Simulation summary

Crystal  Symmetry  experiment  Theory  Result
Ca2Ir3Si  P63/mmc  -  r²SCAN  density ρ 11.08 g/cm^3; signed distance to the hull of all other phases (positive above) 98 meV/atom; DOS at the Fermi level 0.71 per eV per atom
Ru2B3  P63/mmc  -  r²SCAN  formation energy per atom -0.36 eV per atom
rhombohedral GeSe  -  GeSe (orthorhombic, Pnma): band gap 1.1 eV (indirect)  HSE  calculated bandgap energy 0.66 eV
IrBe2  P63/mmc  -  GGA-PBE  density ρ 11.80 g/cm^3; atomization energy per atom 5.32 eV per atom; DOS at the Fermi level 0.68 per eV per atom